Calculations on orthorhombic FeAl (space group Imma) (+2% biaxial strain in the (001) plane) with r2SCAN yield a net magnetic moment of 1.12 μB/atom. Calculations on rhombohedral Gd6TeO12 (space group R-3) with HSEsol yield a net magnetic moment of 2.21 μB/atom. Calculations on orthorhombic CuGeO3 with PBEsol+SOC (remark: not the ground state) yield a net magnetic moment of 0.19 μB/atom. Calculations on monoclinic NiPSe3 (space group C2/m) (+1.2% biaxial strain in the (001) plane) with HSE06 (remark: not the ground state) yield a net magnetic moment of 0.40 μB/atom. Calculations on rhombohedral CaCuF6 (space group R-3) (+1.6% biaxial strain in the (0001) plane, other dimensions held) with WC yield a net magnetic moment of 0.12 μB/atom. With mBEEF, we obtain for tetragonal MoVFeAl (space group P4mm) (remark: doubtful) a net magnetic moment of 0.72 μB/atom. With r2SCAN, we obtain for TiTaMnNi (space group F-43m) (on the lattice of TiTaMnIr) a net magnetic moment of 0.36 μB/atom. Calculations on trigonal VTe2 (space group P-3m1) (+3.6% shear strain between [1-100] and [0001]) with LDA yield a net magnetic moment of 0.00 μB/atom.